Computed values

TiTaSi4, (110) thin film, about 8 Å thick (on the ordered crystal's own axes), with Ge for the outermost Si by r2SCAN => work function 4.25 eV
CoNi3Si8 (Pm-3m), substitutional aluminum impurity at the silicon site, 1 in 16 by revPBE => density of states within about 0.4 eV of the Fermi level 0.203 states/eV per atom
Pb3S2Se (P-3m1), neutral Se vacancy, 24-atom cell, from the pure elements by RPBE (remark: doubtful: it includes the strain energy of another functional's geometry) => formation energy 1.65 eV
TiMoSi4 (F222), (110) slab, 8.2 Å film by PW91 => density of states within about 0.2 eV of the Fermi level 0.515 states/eV per atom